Formula; Symmetry; Theory; Remark; ΔH_f [eV per atom]; lab value
rhombohedral Al4As3Sb; R3m; LDA; -; -0.40; -
Cd3In2GaAs3S3; Cm; r2SCAN+D3(BJ)+SOC; doubtful: it includes the strain energy of another functional's geometry; -0.61; -
cubic HfAg2Zn; Fm-3m; MACE-MPA-0 (machine-learned potential); -; -0.02; -
cubic In4Sn4Bi3Sb; P-43m; r2SCAN; -; 0.17; -
HfZr2N2; Immm; HSE06; -; -1.51; -
CaSnTe2; R-3m; LDA; -; -0.99; -
trigonal W2Si3C5; P3m1; MACE-MPA-0 (machine-learned potential); -; 0.09; -
cubic CsRbTe; F-43m; PBEsol; -; -1.00; -
tetragonal Y4P3Se; I4/mmm; optB86b-vdW; -; -1.83; -
triclinic LaY5Mo2O12; P1; r2SCAN; -; -3.31; -
Zn5Se2Te3; R3m; r2SCAN+D3(BJ); doubtful: it includes the strain energy of another functional's geometry; -0.62; -
orthorhombic Cd2HgS2Te; Imm2; HSE06; -; -0.55; -
hexagonal LaNiZn4; P-6m2; LDA; -; -0.34; -
FeNi7; Fm-3m; WC; doubtful: it includes the strain energy of another functional's geometry; -0.04; -
hexagonal HfZnIn; P63/mmc; r2SCAN; -; -0.22; -
AgGaS2; R3m; LDA; -; -0.44; AgGaS2 (I-42d): formation enthalpy -302.8 kJ/mol (298 K, EMF)
tetragonal AgMg2InO4; I-42m; HSE06; -; -1.81; -
tetragonal Cs2SF4Cl2; I4/m; SG4; doubtful: it includes the strain energy of another functional's geometry; -1.75; -
orthorhombic Cs2PdF3Cl; Amm2; PBEsol+SOC; doubtful: it includes the strain energy of another functional's geometry; -2.00; -
orthorhombic Ga3AlSb4; Pmm2; HSE06; doubtful: it includes the strain energy of another functional's geometry; -0.26; -
tetragonal RhCuAl2; P4/mmm; HSE06; -; -0.77; -
Al3PAsSb; C2221; r2SCAN+D3(BJ); doubtful: it includes the strain energy of another functional's geometry; -0.48; -
rhombohedral AsRhF6; R-3; N12; doubtful: it includes the strain energy of another functional's geometry; -1.81; -
SrSb2HfO6; R3; r2SCAN; -; -2.39; -